DFT results

| Compound | Space group | System | Functional | Remark | Binding energy to the dislocation in charge state +1 (positive = attractive) [eV] | Binding energy to the dislocation in charge state 0 (positive = attractive) [eV] |
|---|---|---|---|---|---|---|
| Si | Fd-3m | interstitial Mn at the perfect screw dislocation, Burgers vector 1/2⟨110⟩, line along ⟨110⟩, core structure: glide set, reconstructed with a double period, one defect per 15.4 Å of line | HSE06 on r²SCAN geometries | the same calculation in r2SCAN missed its lab check; the clean core has a lower form, which was corrected for | 1.02 | 1.14 |